Crystal, System, Theory, Remark, "Electron-impact ionization rate constant (Maxwellian EEDF, T_e = 2 eV) [m³/s]", "Electron-impact ionization rate constant (Maxwellian EEDF, T_e = 3 eV) [m³/s]", "Electron-impact ionization rate constant (Maxwellian EEDF, T_e = 5 eV) [m³/s]", "Electron-impact ionization rate constant (Maxwellian EEDF, T_e = 10 eV) [m³/s]"
gaseous MnH(CO)2, name: dicarbonylhydridomanganese, binary-encounter-Bethe (BEB) theory on G0W0 levels//ωB97X-D3(BJ), not checked against measurements; a ground state's spin is unsure, 5.6e-16, 3.1e-15, 1.6e-14, 7.2e-14